Simulation summary

Within r²SCAN+U+rVV10, Bi1 Cu1 Ni2 O6 [R3, no. 146] is found to have a largest atomic moment of 1.68 μB, a magnetisation of 0.22 T and a lead of parallel spins over the best other order of -47.1 meV per magnetic atom.
S9 W4 [Amm2, no. 38] (treated as non-magnetic) was studied in r²SCAN+rVV10, where its theoretical band gap equals 0.00 eV.